Calculated properties

At the r2SCAN meta-GGA level, N on Ga's site in wurtzite GaN (P63mc) (charge +2, Cs symmetry, atom: the defect's N, with 3 N as neighbours) shows a highest local vibrational mode (LVM) frequency with only this atom allowed to move of 968 cm^-1, an Einstein wavenumber along the intermediate principal axis (all other atoms fixed) of 796 cm^-1 and an Einstein-oscillator wavenumber ν̃_E for one atom vibrating along its axis of smallest force constant in an otherwise rigid lattice of 522 cm^-1.
At the r2SCAN meta-GGA level, N on O's site next to O on N's site in Si2N2O (Cmc21) (charge 0, C1 symmetry, atom: the defect's O, with 3 Si as neighbours) shows a highest local vibrational mode (LVM) frequency with only this atom allowed to move of 716 cm^-1, an Einstein wavenumber along the intermediate principal axis (all other atoms fixed) of 562 cm^-1 and an Einstein-oscillator wavenumber ν̃_E for one atom vibrating along its axis of smallest force constant in an otherwise rigid lattice of 372 cm^-1.
According to r2SCAN meta-GGA, the complex formed by interstitial O and H in an interstitial position (O_{i}–H_{i}) in HfZrO4 (No. 7) (polar orthorhombic phase, Hf and Zr in alternate (001) planes, charge -3, C1 symmetry, atom: the defect's O, with 2 Zr, 1 Hf, 4 O and 1 H as neighbours) has a highest local vibrational mode (LVM) frequency with only this atom allowed to move of 654 cm^-1, an Einstein wavenumber along the intermediate principal axis (all other atoms fixed) of 575 cm^-1 and an Einstein-oscillator wavenumber ν̃_E for one atom vibrating along its axis of smallest force constant in an otherwise rigid lattice of 454 cm^-1.
At the r2SCAN meta-GGA level, the complex formed by substitutional Ge on the Si site and substitutional C on the N site (Ge_{Si}–C_{N}) in β-Si3N4 (charge -1, C1 symmetry, atom: the defect's C, with 2 Si and 1 Ge as neighbours) shows a highest local vibrational mode (LVM) frequency with only this atom allowed to move of 1093 cm^-1, an Einstein wavenumber along the intermediate principal axis (all other atoms fixed) of 963 cm^-1 and an Einstein-oscillator wavenumber ν̃_E for one atom vibrating along its axis of smallest force constant in an otherwise rigid lattice of 351 cm^-1.
According to r2SCAN meta-GGA, interstitial B in 4H-SiC (P63mc) (4H polytype, charge +1, C3v symmetry, atom: the defect's B, with 3 C and 6 Si as neighbours) has a highest local vibrational mode (LVM) frequency with only this atom allowed to move of 554 cm^-1, an Einstein wavenumber along the intermediate principal axis (all other atoms fixed) of 553 cm^-1 and an Einstein-oscillator wavenumber ν̃_E for one atom vibrating along its axis of smallest force constant in an otherwise rigid lattice of 527 cm^-1.
At the PBEsol at r2SCAN's lattice level, interstitial Si in diamond cubic Si (Fd-3m) (charge 0, Cs but nearly C2v symmetry, atom: the defect's Si, with 6 Si as neighbours) (remark: the structure may be metastable in r2SCAN) shows an ωE (stiffest axis, all other atoms clamped, 64-site cell, 1 k-point) of 360 cm^-1.
According to r2SCAN meta-GGA, the complex formed by H in an interstitial position and substitutional Zn on the In site (H_{i}–Zn_{In}) in bixbyite In2O3 (No. 206) (charge 0, C1 symmetry, atom: the defect's H, with 1 O as neighbours) has a highest local vibrational mode (LVM) frequency with only this atom allowed to move of 2771 cm^-1, an Einstein wavenumber along the intermediate principal axis (all other atoms fixed) of 1118 cm^-1 and an Einstein-oscillator wavenumber ν̃_E for one atom vibrating along its axis of smallest force constant in an otherwise rigid lattice of 967 cm^-1.
According to r2SCAN meta-GGA, the complex formed by substitutional N on the O site and substitutional Li on the Zn site (N_{O}–Li_{Zn}) in InGaZnO4 (No. 10) (Ga and Zn ordered in rows, charge +3, C1 symmetry, atom: the defect's Li, with 2 O, 1 N and 1 Ga as neighbours) (remark: further local modes may be missing) has a highest local vibrational mode (LVM) frequency with only this atom allowed to move of 653 cm^-1, an Einstein wavenumber along the intermediate principal axis (all other atoms fixed) of 587 cm^-1 and an Einstein-oscillator wavenumber ν̃_E for one atom vibrating along its axis of smallest force constant in an otherwise rigid lattice of 334 cm^-1.
According to r2SCAN meta-GGA, substitutional F on the O site (F_{O}) in alpha-quartz SiO2 (No. 154) (charge -1, C1 symmetry, atom: the defect's F, with 1 Si as neighbours) has a highest local vibrational mode (LVM) frequency with only this atom allowed to move of 532 cm^-1, an Einstein wavenumber along the intermediate principal axis (all other atoms fixed) of 282 cm^-1 and an Einstein-oscillator wavenumber ν̃_E for one atom vibrating along its axis of smallest force constant in an otherwise rigid lattice of 265 cm^-1.
According to r2SCAN meta-GGA, Mg on Al's site next to N on O's site in rhombohedral LaAlO3 (R-3c) (charge +3, C1 symmetry, atom: the defect's N, with 2 O, 1 Mg and 2 La as neighbours) (remark: the defect has a further local mode, which wasn't calculated) has a highest local vibrational mode (LVM) frequency with only this atom allowed to move of 885 cm^-1, an Einstein wavenumber along the intermediate principal axis (all other atoms fixed) of 753 cm^-1 and an Einstein-oscillator wavenumber ν̃_E for one atom vibrating along its axis of smallest force constant in an otherwise rigid lattice of 515 cm^-1.
At the r2SCAN meta-GGA level, the complex formed by H in an interstitial position and substitutional O on the F site (H_{i}–O_{F}) in CaF2 (No. 225) (charge 0, C3v symmetry, atom: the defect's H, with 1 O and 3 Ca as neighbours) shows a highest local vibrational mode (LVM) frequency with only this atom allowed to move of 3629 cm^-1, an Einstein wavenumber along the intermediate principal axis (all other atoms fixed) of 788 cm^-1 and an Einstein-oscillator wavenumber ν̃_E for one atom vibrating along its axis of smallest force constant in an otherwise rigid lattice of 785 cm^-1.
At the r2SCAN meta-GGA level, the complex formed by interstitial O and substitutional Si on the Hf site (O_{i}–Si_{Hf}) in baddeleyite-type HfO2 (charge 0, at a 4-fold site of O, C1 symmetry, atom: the defect's O, with 1 O, 1 Si and 2 Hf as neighbours) shows a highest local vibrational mode (LVM) frequency with only this atom allowed to move of 740 cm^-1, an Einstein wavenumber along the intermediate principal axis (all other atoms fixed) of 500 cm^-1 and an Einstein-oscillator wavenumber ν̃_E for one atom vibrating along its axis of smallest force constant in an otherwise rigid lattice of 272 cm^-1.
At the HSE06 at r2SCAN's lattice level, the complex formed by the B vacancy and substitutional O on the N site (V_{B}–O_{N}) in c-BN (charge -2, C3v symmetry, atom: the defect's O, with 3 B as neighbours) shows a highest local vibrational mode (LVM) frequency with only this atom allowed to move of 751 cm^-1.
According to r2SCAN meta-GGA, the complex formed by substitutional C on the Al site and substitutional C on the Al site (C_{Al}–C_{Al}) in sapphire (Al2O3) (charge +2, Ci symmetry, atom: the other of the defect's two C, with 3 O as neighbours) has a highest local vibrational mode (LVM) frequency with only this atom allowed to move of 1297 cm^-1, an Einstein wavenumber along the intermediate principal axis (all other atoms fixed) of 1172 cm^-1 and an Einstein-oscillator wavenumber ν̃_E for one atom vibrating along its axis of smallest force constant in an otherwise rigid lattice of 734 cm^-1.
At the r2SCAN meta-GGA level, substitutional Si on the Ga site (Si_{Ga}) in cubic GaAs (charge +1, Td symmetry, atom: the defect's Si, with 4 As as neighbours) shows a highest local vibrational mode (LVM) frequency with only this atom allowed to move of 343 cm^-1, an Einstein wavenumber along the intermediate principal axis (all other atoms fixed) of 343 cm^-1 and an Einstein-oscillator wavenumber ν̃_E for one atom vibrating along its axis of smallest force constant in an otherwise rigid lattice of 343 cm^-1.
At the r2SCAN meta-GGA level, substitutional N on the O site (N_{O}) in baddeleyite (ZrO2) (charge -1, at a 4-fold site of O, C1 symmetry, atom: the defect's N, with 4 Zr and 1 O as neighbours) shows a highest local vibrational mode (LVM) frequency with only this atom allowed to move of 640 cm^-1, an Einstein wavenumber along the intermediate principal axis (all other atoms fixed) of 566 cm^-1 and an Einstein-oscillator wavenumber ν̃_E for one atom vibrating along its axis of smallest force constant in an otherwise rigid lattice of 521 cm^-1.